Calculations on a two-dimensional structure of Sn2Ge2Se3S5 with HSE03 (remark: doubtful: it includes the strain energy of another functional's geometry) yield an energy of mixing from SnGeSe4 and SnGeS4 as such sheets of -0.271 meV/atom.

Calculations on a sheet of SnGeSe3S with PBE (remark: doubtful: it includes the strain energy of another functional's geometry) yield an energy of mixing from SnGeSe4 and SnGeS4 as such sheets of 0.730 meV/atom.

With PBE+D3+SOC, we obtain for a two-dimensional structure of SnGeSe2S2 (remark: doubtful: it includes the strain energy of another functional's geometry) an energy of mixing from SnGeSe4 and SnGeS4 as such sheets of -3.044 meV/atom.